DFT results

Crystal & System & Theory & Remark & Result \\
\hline
Zn at the Mo(110)/TiN(111) coincidence interface with N-terminated TiN & Γ = 1/0.98 atoms/nm², 14:13 interface supercell, twisted by 0.8°, TiN lattice strained 0.2% and -2.7% & r2SCAN & not checked against measurements; an idealized interface, with no sites tried inside the TiN; the fracture surfaces are metastable & free-surface segregation energy of a solute from a substitutional site in bulk Mo to the TiN fracture surface (negative if bound) -1.39 eV \\
Zr segregated to the coincidence interface between Mo(110) and Ru(0001) & Γ = 1/1.05 atoms/nm², 15:16 interface supercell, twisted by 24.7°, Ru lattice strained 3% and 0.9% & r2SCAN & not checked against measurements; an idealized interface, with no sites tried inside the Ru & solute segregation energy to the free Mo fracture surface relative to a substitutional site in bulk Mo (negative if bound) -1.05 eV \\